Computed values

[r2SCAN+D3(BJ)] PtSnZrSe6 (P3m1), +2% equibiaxial strain in (0001): E_strained − E_unstrained = 8.860 meV/atom, average in-plane stress (σxx + σyy)/2 (tensile > 0) = 2.825 GPa
[PET-MAD-S 1.6 (machine-learned potential)] C11b Cr2Al (I4/mmm), +2% uniaxial strain along [100]: E_strained − E_unstrained = 3.500 meV/atom, uniaxial stress (tension positive) = 4.658 GPa
[r²SCAN] 413 MAX phase AlTi4N3, shear strain of +3.6% between the [1-100] and [11-20] directions: E_strained − E_unstrained = 6.968 meV/atom, shear stress τ = 5.573 GPa
[LDA] SrCuMnGe2 (I-4m2), +2% uniaxial strain along [001]: E_strained − E_unstrained = 1.666 meV/atom, uniaxial stress (tension positive) = 1.341 GPa
[PET-MAD-S 1.6+D3(BJ) (machine-learned potential)] Mg3Cd2S3Se2 (Imm2), +0.8% equibiaxial strain in (010): E_strained − E_unstrained = 0.899 meV/atom, average in-plane stress (σxx + σyy)/2 (tensile > 0) = 0.718 GPa
[SevenNet-l3i5 (machine-learned potential)] Ti4K2O9 (C2/m), uniaxial strain ∥ [010]: +2.4%, transverse dimensions constant: E_strained − E_unstrained = 4.428 meV/atom, uniaxial stress (tension positive) = 4.189 GPa
[PET-OMat-S (machine-learned potential)] Nb4P5 (I4/m), -1% equibiaxial strain in (001): E_strained − E_unstrained = 2.773 meV/atom, average in-plane stress (σxx + σyy)/2 (tensile > 0) = -2.686 GPa
[PBEsol] NbTa2SbO10 (Pm), +4.5% equibiaxial strain in (010): E_strained − E_unstrained = 31.63 meV/atom, average in-plane stress (σxx + σyy)/2 (tensile > 0) = 6.865 GPa
[MACE-MPA-0 (machine-learned potential)] Zr4NO (I41md), uniaxial strain ∥ [001]: -1%: E_strained − E_unstrained = 1.079 meV/atom, uniaxial stress (tension positive) = -2.104 GPa
[PET-OMat-S (machine-learned potential)] AlTi2N MAX phase, uniaxial strain ∥ [0001]: +0.8%: E_strained − E_unstrained = 0.665 meV/atom, uniaxial stress (tension positive) = 2.022 GPa
[PET-MAD-S 1.6+D3(BJ) (machine-learned potential)] Ba3As2S8 (P-3m1), -0.75% biaxial strain in the (0001) plane: E_strained − E_unstrained = 0.723 meV/atom, average in-plane stress (σxx + σyy)/2 (tensile > 0) = -0.615 GPa
[PET-OMat-S (machine-learned potential)] Ni3Pd2Fe2 (C2/m), -0.8% equibiaxial strain in (001): E_strained − E_unstrained = 1.735 meV/atom, average in-plane stress (σxx + σyy)/2 (tensile > 0) = -2.915 GPa
[PBEsol] greenockite (CdS), shear strain of +1.5% between the [0001] and [11-20] directions: E_strained − E_unstrained = 0.269 meV/atom, shear stress τ = 0.225 GPa
[PBEsol] K3TeO3F3 (R3), +1.5% equibiaxial strain in (0001): E_strained − E_unstrained = 1.269 meV/atom, average in-plane stress (σxx + σyy)/2 (tensile > 0) = 0.944 GPa
[r²SCAN] PbPd2 (P63/mmc), +1% equibiaxial strain in (0001): E_strained − E_unstrained = 2.835 meV/atom, average in-plane stress (σxx + σyy)/2 (tensile > 0) = 2.406 GPa
[PBEsol] alpha-Al4SiC4, uniaxial strain ∥ [0001]: +2%: E_strained − E_unstrained = 4.978 meV/atom, uniaxial stress (tension positive) = 7.017 GPa
[PET-OMat-S+D3(BJ) (machine-learned potential)] rhombohedral MoLu6O12, uniaxial strain ∥ [0001]: -2%: E_strained − E_unstrained = 3.832 meV/atom, uniaxial stress (tension positive) = -5.013 GPa
[MACE-MPA-0 (machine-learned potential)] CsCl-type ZrCu, uniaxial strain ∥ [111]: +3%: E_strained − E_unstrained = 6.131 meV/atom, uniaxial stress (tension positive) = 3.690 GPa
[HSE06] Mo3Te4 (R-3), uniaxial strain ∥ [0001]: -2%: E_strained − E_unstrained = 1.053 meV/atom, uniaxial stress (tension positive) = -0.635 GPa
[CHGNet 0.3.0 (machine-learned potential)] Hf4Ba5O13 (I4/mmm), uniaxial strain ∥ [001]: +1%: E_strained − E_unstrained = 0.861 meV/atom, uniaxial stress (tension positive) = 1.701 GPa
[GFN1-xTB (tight binding)] GaP (R-3m), shear strain of +3% between the [11-20] and [1-100] directions: E_strained − E_unstrained = 1.988 meV/atom, shear stress τ = 0.922 GPa
[LDA] ZnCdGeSe4 (I-4), -4.5% equibiaxial strain in (001): E_strained − E_unstrained = 29.35 meV/atom, average in-plane stress (σxx + σyy)/2 (tensile > 0) = -4.526 GPa
[PET-OMat-S (machine-learned potential)] hexagonal Pt2Si, shear strain of +4.5% between the [1-100] and [0001] directions: E_strained − E_unstrained = 7.082 meV/atom, shear stress τ = 3.328 GPa
[MACE-MPA-0 (machine-learned potential)] AlYGeO5 (Pbam), shear strain of +3.38% between the [100] and [001] directions: E_strained − E_unstrained = 3.968 meV/atom, shear stress τ = 3.417 GPa